DFT results

crystal & system & theory & remark & result \\
\hline
bare Cu(111) & reaction C5H7N2* + H2O → IMe + OH* at a full inhibitor layer of 1,3-dimethylimidazol-2-ylidene (bound by IMe → C5H7N2* + ½ H2; 3.4 per nm²), 1.48 nm² cell & r2SCAN+rVV10 & - & H-C distance at the transition state (a bond that the reaction forms) 1.45 Å; O-H distance at the transition state (a bond that the reaction breaks) 1.18 Å; C-Cu distance at the transition state (a bond that the reaction breaks, shortest of 3) 1.97 Å; C-Cu distance at the transition state (a bond that the reaction breaks, longest of 3) 3.60 Å; lower bound on the transition state's imaginary frequency 1000 cm-1; zero-point correction to the transition-state energy (relative to the separated reactants) -0.01 eV \\
amorphous Si3N4 with 4.3 NH2 and 4.3 NH per nm², carrying the product of N-H* + Ru(acac)2(CO)2 → N-Ru(acac)(CO)2* + Hacac & H2 adsorbed, 2.33 nm² cell, gas at 10 Pa & transition-state theory on ωB97M-V//r2SCAN+rVV10 & not checked against measurements; one patch of a glass that a learned potential made; the precursor's own reaction is doubtful; the slab has a lower form & log10 of the equilibrium fractional coverage by the intact molecule, ignoring reactions (250 °C) -5.2 \\
disordered RuO$_2$ layer on Ru(0001), with 3.8 OH per nm² (a model of ruthenium's native oxide) & reaction O-H* + HfCpCl3 → O-Hf(C5H5)Cl2* + HCl (HfCpCl3 = trichloro(cyclopentadienyl)hafnium), 1.57 nm² surface unit cell & r2SCAN+rVV10 & this method missed its lab check on barriers; a higher saddle may lie on the way; a structure isn't fully relaxed; includes a change of the surface's moments; one patch of a glass that a learned potential made; other bonds change too & activation barrier (from the adsorbed state) 1.76 eV \\
bare Ru(0001) & H2O adsorbed on a full inhibitor layer of octylphosphonic acid (bound by OctPO3H2 → PC8H18O3* + ½ H2; 5.7 per nm²), 1.57 nm² cell & r2SCAN+rVV10 & this method missed its lab check on layers' densities and losses; includes a rearrangement of the surface & molecular adsorption energy (negative if bound) -0.87 eV \\
clean (110) facet of W & reaction [C2H6N]* + MoO2Br2 → Br* + [C2H6N]MoO2Br* at a full inhibitor layer of bis(dimethylamino)dimethylsilane (bound by SiMe2(NMe2)2 → SiC4H12N* + C2H6N*; 1.3 per nm²), 1.48 nm² surface unit cell & r2SCAN+rVV10 & - & Bader charge of the reacting W atom at the transition state 0.10 e; Bader charge of the reacting N atom at the transition state -1.18 e; Bader charge of the reacting Mo atom at the transition state 1.15 e; Bader charge of the reacting Br atom at the transition state -0.55 e \\
bare TiN(100) & reaction Y(MeCp)3 → Y(MeCp)2* + MeCp* (Y(MeCp)3 = tris(methylcyclopentadienyl)yttrium) at a full inhibitor layer of butanethiol (bound by BuSH → C4H9S* + ½ H2; 5.6 per nm²), less one molecule per cell,, 1.78 nm² cell & r2SCAN+rVV10 & not checked against measurements; a surface atom is drawn up, over an unknown barrier; from a constrained structure, not a true saddle; its electronic state is in doubt; the reference layer relaxed to a lower form & transition-state energy (relative to the separated reactants) 7.05 eV; activation barrier (from the adsorbed state) 7.71 eV; shift of the transition-state energy by the inhibitor (inhibited less uninhibited surface, each at its best site) 7.68 eV \\
amorphous SiO2 with 4.1 OH per nm² & H2 adsorbed on a full inhibitor layer of butyltrihydroxysilane (bound by Si(nBu)(OH)3 + H* → SiC4H11O2* + H2O; 2.8 per nm²), 1.45 nm² cell & r2SCAN+rVV10 & one patch of a glass that a learned potential made; the slab has a lower form & shortest distance from the molecule's H to the surface's O 2.67 Å; net Bader charge of the adsorbed molecule 0.00 e \\
a-HfO$_2$ with a surface OH coverage of 6.7 per nm² & reaction O-H* + Si3H8 → O-SiH(SiH3)2* + H2, at a gas pressure of 10 Pa, in a 1.19 nm² simulation cell & transition-state theory on r2SCAN+rVV10 & this method missed its lab check on sticking probabilities; one patch of a glass that a learned potential made & Arrhenius activation energy of the reaction from the adsorbed state (250 °C) 0.93 eV; log10 of the prefactor of the reaction from the adsorbed state in s⁻¹ (250 °C) 11.0; log10 of the rate constant of the reaction from the adsorbed state in s⁻¹ (250 °C) 2.1; log10 of the reverse rate constant in s⁻¹ (250 °C) -5.1; log10 of the reaction probability per collision (250 °C) -8.6 \\